First-principles data

According to rev-vdW-DF2, Zn adatom on Cu(111) has a shortest Zn–Cu bond length between adsorbate and surface of 2.47 angstrom.